Calculated properties

## CoNi5 (P4/mmm), +0.8% uniaxial strain along [110]
GGA-PBEsol results
cell volume per atom: 10 Å3/atom

## KCuO (#63)
AM05 results
remark: doubtful
CBM effective mass: 2.00 m_0

## Mg3Hf2ZrIr3Al3 (#44)
r2SCAN+D3(BJ)-ATM results
remark: doubtful
reciprocal of the direction-averaged inverse hole effective mass: 0.613 m_0

## BaZrN2 (#129)
r²SCAN results
cell volume per atom: 18 Å3/atom

## LiAuH2 (#166)
vdW-DF2 results
Debye temperature from elastic constants: 209.7 K

## MgHfIrRh (F-43m)
GGA-PBEsol results
D(E) averaged from about 0.2 eV below to about 0.2 eV above E_F: 0.223 states/eV per atom
mean Fermi speed: 4.216 10⁵ m/s
Hill-averaged shear modulus G_H: 77.11 GPa
aggregate Young's modulus Y (VRH): 203.4 GPa
elastic stiffness c11: 259.1 GPa
elastic stiffness c12: 150.8 GPa

## TiRh2Al3 (#123)
HSE results
ΔE_f: -1.0 eV per atom

## Cu6InSb (P-6m2)
OFR2 results
D(E) averaged from about 0.2 eV below to about 0.2 eV above E_F: 0.308 states/eV per atom

## TaMnFeSn (#216)
HSE results
CBM effective mass: 0.34 m_0

## SrPbFeNbO6 (#216)
HSE results
remark: not the ground state
max. Γ phonon freq. (computed cell): 848.6 1/cm

## Zr2Ti2GeSi (#99)
LDA (VWN) results
D(E) averaged from about 0.2 eV below to about 0.2 eV above E_F: 0.894 states/eV per atom

## Zr3W (#71), using the Ta3W cell parameters
WC results
D(E) averaged from about 0.2 eV below to about 0.2 eV above E_F: 1.213 states/eV per atom
mean Fermi speed: 4.093 10⁵ m/s

## AuSbSe2 (#166)
HSE results
ΔE_f: -0.1 eV per atom

## Sc2HfTe4 (#65)
r²SCAN results
cell volume per atom: 28 Å3/atom

## NaCaMgInBr6 (#146)
HSE03+SOC results
theoretical smallest valence-to-conduction band gap at the same k-point: 3.848 eV
Hill-averaged shear modulus G_H: 9.24 GPa
aggregate Young's modulus Y (VRH): 24.46 GPa
elastic stiffness c11: 37.32 GPa
elastic stiffness c12: 19.61 GPa
elastic stiffness c13: 16.81 GPa

## Ti2TaW3 (#65)
vdW-DF-C09 results
D(E) averaged from about 0.2 eV below to about 0.2 eV above E_F: 1.305 states/eV per atom

## Cd3HgS4 (#65)
GGA-PBEsol results
ΔE_f: -0.4 eV per atom

## Pb3SnSSe3 (#8)
HSE results
theoretical smallest valence-to-conduction band gap at the same k-point: 0.647 eV

## Al2Si2O7 (#12)
r²SCAN results
remark: without LO-TO splitting
highest phonon wavenumber at q = 0 (without LO–TO splitting): 1276 1/cm

## AgInS2O8 (#12)
HSE03 results
theoretical electronic band gap: 4.2 eV

## Rb4HClBr2 (#10)
r2SCAN+D4 results
theoretical electronic band gap: 4.1 eV

## MgBi2F8 (C2/m)
PET-MAD-S 1.6+D3(BJ) (machine-learned potential) results
compression modulus: 76 GPa

## InB4P4Sb (#82)
GGA-PBEsol results
remark: without LO-TO splitting
highest phonon wavenumber at q = 0 (without LO–TO splitting): 710 1/cm

## Ba2Ag2SeTeCl2 (#99)
HSE results
cell volume per atom: 28 Å3/atom

## NaAlS2 (#164)
PET-MAD-S 1.6 (machine-learned potential) results
lowest zone-centre optic mode frequency (negative when imaginary): 130.0 1/cm
average κ_L at 300 K: 6.689 W/m·K
κ_ph(300 K) perpendicular to the c axis: 8.344 W/m·K
c-axis lattice thermal conductivity at 300 K: 3.377 W/m·K
isotopically pure lattice thermal conductivity κ_pure at 300 K, averaged over x, y and z: 6.715 W/m·K

## W2IrRh5 (#38)
r²SCAN results
mean bond length at the Rh site for 12-fold coordination: 2.712 Å

## GaScO3 (R3c)
r²SCAN results
theoretical smallest valence-to-conduction band gap at the same k-point: 4.732 eV

## MoGeO2 (#166), uniaxial [11-20] strain of -1%
GGA-PBEsol results
remark: doubtful
D(E) averaged from about 0.2 eV below to about 0.2 eV above E_F: 0.333 states/eV per atom

## IrZnCuGa (#216)
r²SCAN results
cell volume per atom: 13 Å3/atom

## CsRb2Ir3Te6 (#8)
HSE results
theoretical smallest valence-to-conduction band gap at the same k-point: 1.719 eV

## HgTlInSnBr4 (#8)
PET-MAD-S 1.6 (machine-learned potential) results
Hill-averaged shear modulus G_H: 8.00 GPa
aggregate Young's modulus Y (VRH): 20.62 GPa
VRH Poisson's ratio: 0.288
polycrystalline longitudinal sound velocity: 2.124 km/s
polycrystalline shear wave velocity: 1.158 km/s
Debye temperature from elastic constants: 119.5 K

## L10 AuCu (#123), uniaxial [110] strain of -1%
TASK results
D(E) averaged from about 0.2 eV below to about 0.2 eV above E_F: 0.270 states/eV per atom
mean Fermi speed: 10.44 10⁵ m/s